Simulation summary

rocksalt lithium chloride [Fm-3m, no. 225], biaxially strained by +2% in the (001) plane, cell otherwise fixed
functional: GW (G0W0 from LDA)
computed energy band gap: 8.9 eV
expt.: unstrained LiCl (rock-salt, Fm-3m): band gap 9.5 eV (approximate)